Calculations on Ti6InBi in Pm-3 with r2SCAN yield a stiffness matrix element C11 of 221 GPa, a stiffness matrix element C12 of 51.7 GPa and a stiffness matrix element C44 of 48.8 GPa.

With r2SCAN, we obtain for TaV2W3 in P4/mmm a stiffness matrix element C11 of 370 GPa, a stiffness matrix element C12 of 197 GPa, a stiffness matrix element C13 of 199 GPa, a stiffness matrix element C33 of 377 GPa, a stiffness matrix element C44 of 46.1 GPa and a stiffness matrix element C66 of 50.0 GPa.

With r2SCAN, we obtain for Mg3(AsO4)2 in I-4 a stiffness matrix element C11 of 225 GPa, a stiffness matrix element C12 of 93.3 GPa, a stiffness matrix element C13 of 81.2 GPa, a stiffness matrix element C33 of 141 GPa, a stiffness matrix element C44 of 67.1 GPa and a stiffness matrix element C66 of 73.8 GPa.

With r2SCAN, we obtain for FeB2 (iron diboride) in P63/mmc a stiffness matrix element C11 of 426 GPa, a stiffness matrix element C12 of 199 GPa, a stiffness matrix element C13 of 92.8 GPa, a stiffness matrix element C33 of 786 GPa and a stiffness matrix element C44 of 253 GPa.

With r2SCAN, we obtain for InSn4Bi in C2/m a stiffness matrix element C46 of 4.7 GPa.

Calculations on LiNbO3-type magnesium titanate in R3c with r2SCAN yield a stiffness matrix element C11 of 333 GPa, a stiffness matrix element C12 of 129 GPa, a stiffness matrix element C13 of 97.0 GPa, a stiffness matrix element C33 of 280 GPa, a stiffness matrix element C44 of 77.6 GPa and a stiffness matrix element C14 of 21.5 GPa.

Calculations on Sr2AgAu in Amm2 with r2SCAN yield a stiffness matrix element C11 of 58.8 GPa, a stiffness matrix element C12 of 29.4 GPa, a stiffness matrix element C13 of 28.1 GPa, a stiffness matrix element C22 of 51.0 GPa, a stiffness matrix element C23 of 23.8 GPa and a stiffness matrix element C33 of 55.7 GPa.

Calculations on Sc2CuAl9 in P4/mmm with r2SCAN yield a stiffness matrix element C11 of 165 GPa, a stiffness matrix element C12 of 62.1 GPa, a stiffness matrix element C13 of 61.4 GPa, a stiffness matrix element C33 of 159 GPa, a stiffness matrix element C44 of 66.4 GPa and a stiffness matrix element C66 of 66.5 GPa.

Calculations on Sc3RhPd2Ga3 in P-62m with r2SCAN yield a stiffness matrix element C11 of 202 GPa, a stiffness matrix element C12 of 104 GPa, a stiffness matrix element C13 of 99.3 GPa, a stiffness matrix element C33 of 129 GPa and a stiffness matrix element C44 of 49.9 GPa.

With r²SCAN+rVV10, we obtain for Ag2OF3 in P-1 a stiffness matrix element C24 of -9.9 GPa, a stiffness matrix element C25 of 3.1 GPa, a stiffness matrix element C26 of 10.5 GPa, a stiffness matrix element C34 of -11.0 GPa, a stiffness matrix element C35 of 3.9 GPa and a stiffness matrix element C36 of 2.4 GPa.

Calculations on CsV2SbO8 in P21/c with r2SCAN yield a stiffness matrix element C46 of -1.2 GPa.

With r2SCAN, we obtain for Ca2Mo3As3 in P-6m2 a stiffness matrix element C11 of 127 GPa, a stiffness matrix element C12 of 40.6 GPa, a stiffness matrix element C13 of 40.3 GPa, a stiffness matrix element C33 of 241 GPa and a stiffness matrix element C44 of 18.7 GPa.